Calculated properties

We ran ωB97M-V//PBE0-D3(BJ) on the gas-phase reaction LaCl3(NCMe) → LaCl3 + MeCN (NCMe: acetonitrile) (remark: not checked against measurements) and found that its Gibbs energy of reaction at 700 K and 1 bar is 8 kJ/mol.